Computed values

Within r2SCAN, Nb₃CuC₂S₂ (P3m1) is found to have a net magnetic moment μ of 0.00 μ_B/atom.
RbPb₂BiSe₄ (R3̄m) was studied in r2SCAN+rVV10, where its E_form equals -0.79 eV atom⁻¹.
Cu₃Si₄O₁₀(OH)₂ (C2/c) was studied in r2SCAN+U+rVV10 (remark: the magnetic order is undecided), where its largest atomic magnetic moment equals 0.75 Bohr magnetons, its μ_0M_s equals 0.00 T and its min(E_non-FM) − EFM equals -4 meV per magnetic atom.
Within r2SCAN, Co₅Ga₄Sb₂ (C2/m) is found to have a volume of 15.1 A^3/atom.